| Compound | System | Theory | Remark | Result |
|---|---|---|---|---|
| Pca2_1 ZrO2:(La,Al) with 3.12% La and 3.12% Al on the cation sublattice and 1.56% charge-compensating V_O on the O sublattice | stress-free, one quasi-random Zr30LaAlO63 cell, uniform polarization reversal with oxygen crossing the cation planes, through Pbcm | DFT (r2SCAN) | not checked against measurements | switching barrier 132.2 meV per formula unit; energy of the reversed state relative to the start, with the dopants left in place -0.8 meV per formula unit; spontaneous polarization (half the charge switched along c) 68.1 μC/cm² |
| polar orthorhombic (Pca21) ZrO2 with Ca on 3.12% of the cation sites and compensating vacancies on 1.56% of the O sites | (001) film at -1% biaxial strain, one quasi-random Zr31CaO63 cell, uniform polarization reversal through the tetragonal structure | DFT (r2SCAN) | not checked against measurements | switching barrier 33.4 meV per formula unit; energy of the reversed state relative to the start, with the dopants left in place 15.4 meV per formula unit; spontaneous polarization (half the charge switched along c) 50.1 μC/cm² |
| Gd-substituted wurtzite Al0.67Sc0.33N (16.7% cation-site substitution) | stress-free, one quasi-random Al24Sc16Gd8N48 cell, uniform polarization reversal through the layered hexagonal structure | HSE06 on r2SCAN+rVV10 geometries | not checked against measurements | switching barrier 110.0 meV per formula unit |
| polar orthorhombic (Pca21) Hf0.5Zr0.5O2 with Ca on 3.12% of the cation sites and compensating vacancies on 1.56% of the O sites | (001) film at 0% biaxial strain, one quasi-random Zr16Hf15CaO63 cell, uniform polarization reversal with the polar and spacer layers swapping roles | DFT-PBEsol | not checked against measurements | switching barrier 53.3 meV per formula unit; energy of the reversed state relative to the start, with the dopants left in place 17.4 meV per formula unit; spontaneous polarization (half the charge switched along c) 50.0 μC/cm² |
| polar orthorhombic (Pca21) HfO2 with Ca on 3.12% of the cation sites, compensating vacancies on 1.56% of the O sites and uncompensated vacancies on 1.56% of the O sites | stress-free, one quasi-random Hf31CaO62 cell, lowest unconstrained path found for polarization reversal in 32 formula units | HSE06 on r2SCAN+rVV10 geometries | not checked against measurements; a path that begins at a vacancy wasn't tried | switching barrier 65.6 meV per formula unit |
| wurtzite ZnO with Mg on 33.3% of the cation sites | (0001) film at -2% biaxial strain, one quasi-random Zn32Mg16O48 cell, lowest unconstrained path found for polarization reversal in 48 formula units | DFT (r2SCAN) | not checked against measurements | switching barrier 62.5 meV per formula unit |
| HfO2:(Sc,F) in the polar Pca2₁ phase, 3.12% cation-site Sc and 1.56% anion-site F | stress-free, one quasi-random Hf31ScO63F cell, uniform polarization reversal through the tetragonal structure | HSE06 on r2SCAN+rVV10 geometries | not checked against measurements | switching barrier 81.1 meV per formula unit |
| polar orthorhombic (Pca21) HfO2 with Ca on 3.12% of the cation sites and compensating vacancies on 1.56% of the O sites | (001) film at 0% biaxial strain, one quasi-random Hf31CaO63 cell, uniform polarization reversal through the tetragonal structure | DFT-PBEsol | not checked against measurements | switching barrier 64.7 meV per formula unit; energy of the reversed state relative to the start, with the dopants left in place 15.3 meV per formula unit; spontaneous polarization (half the charge switched along c) 50.0 μC/cm² |
| ZrO2:La (Pca2₁, La on 6.25% of cation sites, 1.56% of O sites vacant for charge balance), dopants filling adjacent (010) cation planes in turn | stress-free, Zr30La2O63 cell, uniform polarization reversal with the polar and spacer layers swapping roles | r2SCAN+rVV10 | not checked against measurements | switching barrier 43.0 meV per formula unit; energy of the reversed state relative to the start, with the dopants left in place 16.7 meV per formula unit; spontaneous polarization (half the charge switched along c) 46.2 μC/cm² |
| Pca2_1 Hf0.5Zr0.5O2:(Y,Ce) with 12.5% Y and 6.25% Ce on the cation sublattice and 3.12% charge-compensating V_O on the O sublattice | stress-free, one quasi-random Hf13Zr13Y4Ce2O62 cell, lowest unconstrained path found for polarization reversal in 32 formula units | r2SCAN+rVV10 | not checked against measurements; the polar phase is strongly distorted; a more distorted form of the stress-free polar phase is lower | switching barrier 72.8 meV per formula unit |
| ZrO2:(Lu,Ta) in the polar Pca2₁ phase, on 6.25% and 6.25% of cation sites respectively | stress-free, one quasi-random Zr28Lu2Ta2O64 cell, uniform polarization reversal with the polar and spacer layers swapping roles | DFT-PBEsol | not checked against measurements; another path to the same state is lower | switching barrier 97.1 meV per formula unit |
| B-substituted wurtzite AlN (12.5% cation-site substitution) | stress-free, one quasi-random Al42B6N48 cell, lowest unconstrained path found for polarization reversal in 48 formula units | DFT (r2SCAN) | not checked against measurements | switching barrier 78.1 meV per formula unit |
| B-substituted wurtzite AlN (4.17% cation-site substitution) | (0001) film at -3% biaxial strain, one quasi-random Al46B2N48 cell, lowest unconstrained path found for polarization reversal in 48 formula units | r2SCAN+rVV10 | not checked against measurements | switching barrier 98.1 meV per formula unit |
| polar orthorhombic (Pca21) ZrO2 with Al on 6.25% of the cation sites and Ta on 6.25% of the cation sites | stress-free, one quasi-random Zr28Al2Ta2O64 cell, uniform polarization reversal with oxygen crossing the cation planes, through Pbcm | DFT (LDA) | not checked against measurements | switching barrier 122.8 meV per formula unit; energy of the reversed state relative to the start, with the dopants left in place 2.9 meV per formula unit; spontaneous polarization (half the charge switched along c) 72.3 μC/cm² |
| polar orthorhombic (Pca21) Hf0.25Zr0.75O2 with uncompensated vacancies on 4.69% of the O sites | stress-free, one quasi-random Zr24Hf8O61 cell, uniform polarization reversal with oxygen crossing the cation planes, through Pbcm | DFT (LDA) | not checked against measurements | switching barrier 96.9 meV per formula unit; energy of the reversed state relative to the start, with the dopants left in place 3.1 meV per formula unit; spontaneous polarization (half the charge switched along c) 62.8 μC/cm² |
| wurtzite GaN with Y on 8.33% of the cation sites | (0001) film at +2% biaxial strain, one quasi-random Ga44Y4N48 cell, lowest unconstrained path found for polarization reversal in 48 formula units | HSE06 on r2SCAN+rVV10 geometries | not checked against measurements | switching barrier 85.5 meV per formula unit |
| Ga-substituted wurtzite Al0.75Sc0.25N (16.7% cation-site substitution) | (0001) film at -1% biaxial strain, one quasi-random Al28Sc12Ga8N48 cell, uniform polarization reversal through the layered hexagonal structure | DFT (r2SCAN) | not checked against measurements | switching barrier 410.0 meV per formula unit; energy of the reversed state relative to the start, with the dopants left in place 4.7 meV per formula unit |
| wurtzite Al0.75Sc0.25N with Zn on 8.33% of the cation sites and Si on 8.33% of the cation sites | stress-free, one quasi-random Al28Sc12Si4Zn4N48 cell, uniform polarization reversal through the layered hexagonal structure | HSE06 on r2SCAN+rVV10 geometries | not checked against measurements | switching barrier 153.3 meV per formula unit |
| polar orthorhombic (Pca21) HfO2 with Sr on 3.12% of the cation sites and compensating vacancies on 1.56% of the O sites | stress-free, one quasi-random Hf31SrO63 cell, uniform polarization reversal with the polar and spacer layers swapping roles | HSE06 on r2SCAN+rVV10 geometries | not checked against measurements; may be too low, as this method's own top may lie elsewhere; another path to the same state is lower | switching barrier 56.6 meV per formula unit |
| wurtzite AlN alloyed with Mg and Ta at 16.7% and 8.33% of the cation sites, respectively | (0001) film at +3% biaxial strain, one quasi-random Al36Mg8Ta4N48 cell, lowest unconstrained path found for polarization reversal in 48 formula units | DFT-PBEsol | not checked against measurements | switching barrier 62.3 meV per formula unit |
| polar orthorhombic (Pca21) Hf0.5Zr0.5O2 with Pb on 6.25% of the cation sites and compensating vacancies on 3.12% of the O sites | stress-free, one quasi-random Hf15Zr15Pb2O62 cell, lowest unconstrained path found for polarization reversal in 32 formula units | DFT (r2SCAN) | not checked against measurements | switching barrier 34.8 meV per formula unit |
| polar orthorhombic (Pca21) ZrO2 with Mn on 3.12% of the cation sites and compensating vacancies on 1.56% of the O sites | stress-free, one quasi-random Zr31MnO63 cell, uniform polarization reversal with the polar and spacer layers swapping roles | DFT (r2SCAN) | not checked against measurements | switching barrier 40.5 meV per formula unit; energy of the reversed state relative to the start, with the dopants left in place 17.3 meV per formula unit; spontaneous polarization (half the charge switched along c) 48.2 μC/cm² |
| Hf0.5Zr0.5O2:(Gd,Nb) in the polar Pca2₁ phase, on 12.5% and 12.5% of cation sites respectively | stress-free, one quasi-random Hf12Zr12Gd4Nb4O64 cell, uniform polarization reversal through the tetragonal structure | HSE06 on r2SCAN+rVV10 geometries | not checked against measurements | switching barrier 24.0 meV per formula unit |
| polar orthorhombic (Pca21) HfO2 with La on 6.25% of the cation sites and compensating vacancies on 1.56% of the O sites | stress-free, one quasi-random Hf30La2O63 cell, uniform polarization reversal through the tetragonal structure | HSE06 on r2SCAN+rVV10 geometries | not checked against measurements; the tetragonal structure is distorted | switching barrier 62.1 meV per formula unit |